Computed values

Within DFT (r2SCAN), Na3ScCl6 (P21/c) is found to have a ρ of 2.31 g/cm^3, a formation energy with respect to competing phases of -2 meV per atom and a cohesive energy of 3.75 eV per atom. CsMnSbO4 (P4/nmm) was studied in r2SCAN+U, where its ρ equals 5.78 g/cm^3 and its formation energy with respect to competing phases equals 81 meV per atom. Within DFT (r2SCAN), yttrium sesquioxide (R-3c) is found to have a ρ of 5.15 g/cm^3 and a cohesive energy of 7.17 eV per atom. In experiments on Y2O3 (Ia-3), the density is 5.05 g/cm³ (293 K) and the cohesive energy is 7.257 eV per atom (heats of formation). Within DFT-PBE, Li2WO4-IV (C2/c) is found to have a ρ of 5.93 g/cm^3, a formation energy with respect to competing phases of 32 meV per atom and a cohesive energy of 5.67 eV per atom. Within DFT-PBE, the yttrium iron hydride YFeH3 (Pm-3m) is found to have a ρ of 5.55 g/cm^3, a formation energy with respect to competing phases of 85 meV per atom, a cohesive energy of 3.59 eV per atom and a DOS at the Fermi level of 0.05 per eV per atom. Within DFT (r2SCAN), the lanthanum rhodium telluride La5RhTe4 (R-3m) is found to have a ρ of 6.55 g/cm^3, a formation energy with respect to competing phases of 66 meV per atom, a cohesive energy of 4.97 eV per atom and a DOS at the Fermi level of 0.49 per eV per atom. KLuP2S6 (P312) was studied in DFT (r2SCAN), where its ρ equals 2.84 g/cm^3, its formation energy with respect to competing phases equals -13 meV per atom and its cohesive energy equals 4.06 eV per atom. Within r2SCAN+U, the calcium iron oxide Ca7Fe2O10 (P-1) is found to have a ρ of 3.48 g/cm^3 and a formation energy with respect to competing phases of 75 meV per atom. Within DFT (r2SCAN), the Sr-Ca-Cu compound Sr3CaCu (R-3m) is found to have a ρ of 2.76 g/cm^3 and a cohesive energy of 2.30 eV per atom. Within DFT (r2SCAN), Lu4O5S (C2/m) is found to have a ρ of 9.55 g/cm^3 and a cohesive energy of 7.04 eV per atom. Within DFT (r2SCAN), tetragonal diplatinum silicide (no spin) is found to have a ρ of 14.99 g/cm^3, a cohesive energy of 6.11 eV per atom and a DOS at the Fermi level of 0.235 per eV per atom. Measurements on Pt2Si (I4/mmm) find a density of 16.268 g/cm³ (X-ray). triiodoborane (P63/m) was studied in DFT (r2SCAN), where its ρ equals 3.82 g/cm^3 and its cohesive energy equals 2.58 eV per atom. In experiments on BI3 (P63/m), the density is 3.96 g/cm³ (298 K) and the cohesive energy is 2.38 eV per atom (heats of formation).